Simulation summary

monoclinic zirconium dioxide, Mo(Zr) center, charge 0, spin 1, about C1 symmetry, nucleus: O with 1 Mo at 2.02 Å and 2 Zr at 2.07 to 2.17 Å, 2.02 Å from the atom with the most spin by HSE -> isotropic ¹⁷O hyperfine coupling a -1.42 MHz, axial ¹⁷O hyperfine coupling b (A∥ = a + 2b) -2.48 MHz, quadrupole coupling eQVzz/h of ¹⁷O -2.31 MHz, field-gradient asymmetry η 0.73, net spin on the atom (in its Voronoi cell) 0.049 electrons, net p spin on the atom (in its PAW sphere) 0.015 electrons
ferroelectric orthorhombic hafnia, Mg(Hf) center, charge -1, spin 1/2, about C1 symmetry, nucleus: O with 2 Hf at 1.99 to 2.07 Å and 1 Mg at 2.15 Å, 2.67 Å from the atom with the most spin by r²SCAN on HSE06 geometries (remark: this charge is never the stable one; the electron may be partly the host's own; in a test radical the isotropic part was over 25% off the all-electron value) -> isotropic ¹⁷O hyperfine coupling a -9.93 MHz, axial ¹⁷O hyperfine coupling b (A∥ = a + 2b) -10.1 MHz